AuAlSnSe4 (C2) (chemically ordered, C2) was studied in r2SCAN (remark: doubtful: it includes the strain energy of another functional's geometry), where its energy relative to the I-4 order equals 26.38 meV/atom.
Within vdW-DF2, AsSeCl (P2_1/m) is found to have a calculated smallest direct gap of 1.149 eV.
KBiZr2O6 (R3) was studied in LDA+U, where its volume equals 13.7 Å³/atom.
TiSi (Cmmm) was studied in HSE06, where its calculated band gap equals 0.00 eV. Experimentally, TiSi (Pnma) has a band gap of 0 eV (metallic, no gap).
MgZn4S4Te (I-4m2) (constrained to the MgCd4S4Te lattice) was studied in HSE06, where its calculated band gap equals 1.59 eV.
Within HSE06, Ta7VC4 (Pm) is found to have a density of states within about 0.4 eV of the Fermi level of 0.195 states/eV per atom.
Hf2Zr2S5Se3 (Pm) was studied in rev-vdW-DF2, where its volume equals 23.3 Å³/atom.
Within PBEsol+DMFT, SrTiH4 (R-3m) (at a pressure of 6 GPa) is found to have a largest lasting moment of a d shell in the paramagnet of 0.471 μB, a largest instantaneous moment of a d shell of 1.740 μB and a mass enhancement of the quasiparticles of 1.518.
Fe2Co3Pt (P-3m1) (+2.4% uniaxial strain along [0001]) was studied in PET-OMat-S (machine-learned potential), where its energy relative to the unstrained cell equals 6.512 meV/atom and its uniaxial stress, positive in tension equals 6.844 GPa.
LaInHgTe3 (Cmcm) was studied in r2SCANh, where its calculated smallest direct gap equals 1.361 eV.
Within MACE-MPA-0 (machine-learned potential), MoCu3Te4 (P-43m) is found to have a lowest optical phonon at the zone centre (negative if imaginary) of 56.02 cm⁻¹.
Hg2PoTe (P4/mmm) was studied in r2SCAN, where its lowest optical phonon at the zone centre (negative if imaginary) equals 21.01 cm⁻¹.